DFT results

Ir interstitial in a-LaAlO₃, q = +1 e, Fermi level in mid-gap, arithmetic mean over the global-minimum sites of the cells by HSE06 on r²SCAN geometries (remark: not checked against measurements; a learned potential made the glass) -> E_sol (ref. free Ir atom) -3.87 eV